Simulation summary

PBEsol predicts that the band of the bend of OH bonded to Hf and Si (one mode per cell) at the reacting site after the step O-H* + Hf(OEt)4 → O-Hf(OEt)3* + EtOH on (101) surface of α-cristobalite SiO2 with 4.9 Q³ silanols/nm² (simulation cell of 1.6 nm²) (remark: such values missed their lab check in r2SCAN+rVV10; the product may have lower forms) has a ν̃_harm of 843 1/cm.
PBEsol gives the band of the bend of SiH bonded to three Si (2 modes per cell) at the reacting site before the step O-H* + O-HfCl3* → (O)2HfCl2* + HCl (earlier: HfCl4 binds at O-H and loses Cl as HCl) on Si(100)-(2×1), with one OH and one H on each dimer, and every OH on the same side of the row (1.2 nm² cell) an intensity-weighted harmonic frequency ΣI_iω_i/ΣI_i of 573 1/cm.
PBEsol gives N(Se)–N(Se) in 2H-tungsten(IV) selenide (2H polytype, at the measured lattice, charge 0, Cs symmetry, local vibrational mode: the 2nd highest of 8, shared by the defect's N and N) a ν_harm of 588 1/cm.
PBEsol at r2SCAN's lattice predicts that Si(Zr)–Si(Zr) in monoclinic zirconium(IV) oxide (space group P21/c) (charge +1, C1 symmetry, local vibrational mode: the highest of 3, mainly a stretch of O-Si) (remark: its lab check passed, but had no case like this) has an ω_harm (72-site cell, 1 k-point) of 887 1/cm.
PBEsol gives the band of the antisymmetric Al-N stretch of N bonded to two Al and two C (mixed with the skeletal bend at N bonded to two Al and two C; one mode per cell) at the reacting site before the step SiMe3* → SiMe2* + Me* (earlier: SiMe3(NMe2) dissociates at its bond to NMe2) on Al(111) with no preadsorbed species (simulation cell of 1.1 nm²) (remark: such values missed their lab check in r2SCAN+rVV10) a ν̃_harm of 399 1/cm.
r2SCAN+rVV10 predicts that the band of the rock of CH2 bonded to C and N (mixed with the rock of CH3 bonded to C; the higher in wavenumber of 2 such; one mode per cell) at the reacting site before the step O-H* + O-SiH2(NEt2)* → (O)2SiH2* + HNEt2 (earlier: SiH2(NEt2)2 binds at O-H and loses NEt2 as HNEt2) on a-InGaZnO4 terminated by OH at an areal density of 6.9 nm⁻² (simulation cell of 1.2 nm²) (remark: such values missed their lab check in r2SCAN+rVV10; one small patch, and a learned potential made the glass) has a ν̃_harm of 1223 1/cm.
RPBE at r2SCAN's lattice predicts that O on P's site next to O on P's site in zinc-blende GaP (space group F-43m) (charge -2, C1 symmetry, local vibrational mode: the highest of 5, mainly a stretch of Ga-O) (remark: the cell may be too small) has an ω_harm (64-site cell, 1 k-point) of 576 1/cm.
r2SCAN+rVV10 predicts that the band of the antisymmetric Si-C stretch of CH3 bonded to Si (mixed with the rock of CH3 bonded to Si; 2 modes per cell) at the reacting site after the step N-H* + SiMe3(NMe2) → N-SiMe3* + HNMe2 on AlN(10-10), with one NH2 on each top Al and one H on each top N (0.9 nm² cell) (remark: the product may have lower forms) has an intensity-weighted harmonic frequency ΣI_iω_i/ΣI_i of 679 1/cm.
PBEsol gives the band of the wag of SiH2 bonded to Ge and Si (mixed with the twist of SiH2 bonded to Ge and Si; rock of SiH3 bonded to Si; one mode per cell) at the reacting site after the step Si2H6(g) → Si2H5* + H* (at neighbouring atoms of two dimers in one row (bare Ge and bare Ge)) on bare Ge(001)-2×1 (simulation cell of 2.6 nm²) (remark: the product may have lower forms) a ν̃_harm of 624 1/cm.
r2SCAN+rVV10 predicts that the band of the symmetric N-C stretch of CH3 bonded to N (4 modes per cell) at the reacting site after the step Ti(NMe2)4 → Ti(NMe2)3* + NMe2* on Ru(0001), with a quarter layer of O in hcp hollows (2×2) (1.0 nm² cell) (remark: such values missed their lab check in r2SCAN+rVV10; the product may have lower forms) has an intensity-weighted harmonic frequency ΣI_iω_i/ΣI_i of 965 1/cm and a harmonic wavenumber with deuterium substituted for hydrogen of 836 1/cm.
r2SCAN+rVV10 gives the band of the bend of OH bonded to two Hf (the 3rd highest in wavenumber of 3 such; one mode per cell) at the reacting site after the step O-H* + HfBr4 → O-HfBr3* + HBr on hydroxylated m-HfO2(-111) with 2.3 terminal and 2.3 bridging OH groups per nm² (simulation cell of 1.3 nm²) (remark: such values missed their lab check in r2SCAN+rVV10; the product may have lower forms) a ν̃_harm of 787 1/cm.
r2SCAN predicts that C(Si)–Si(C) in 4H-carborundum (4H polytype, charge +1, Cs symmetry, local vibrational mode: the 2nd highest of 5, mostly of atoms other than the defect's C and Si, in a phonon gap) (remark: its lab check passed, but had no case like this; less sure, as it changed much in a smaller cell) has a ν_harm of 717 1/cm, a vibrational frequency in the harmonic approximation with the defect's C labelled as ¹³C rather than ¹²C of 716 1/cm and an ω_harm (¹²C → ¹³C at one C 1.65 Å from defect C) of 702 1/cm.